Simulation summary

Within r²SCAN, Sc substituting for Nb (site 3 of 7) in Ti3Nb13 in Amm2 (1 in 26) is found to have a DOS within ~0.4 eV of E<sub>F</sub> of 1.401 states/eV per atom.

A Si<sub>V</sub> center (12-fold site) in vanadium selenide V<sub>5</sub>Se<sub>4</sub> in I4/m (sublattice concentration 1/15) was studied in HSE, where its DOS within ~0.4 eV of E<sub>F</sub> equals 0.292 states/eV per atom.

Within optB88-vdW, the barium tin zinc antimonide BaSnZnSb<sub>2</sub> in Cc is found to have a DOS within ~0.4 eV of E<sub>F</sub> of 0.150 states/eV per atom.

the barium silver zinc antimonide Ba<sub>2</sub>AgZn<sub>3</sub>Sb<sub>4</sub> in C222 was studied in v2-sregTM, where its DOS within ~0.4 eV of E<sub>F</sub> equals 0.239 states/eV per atom.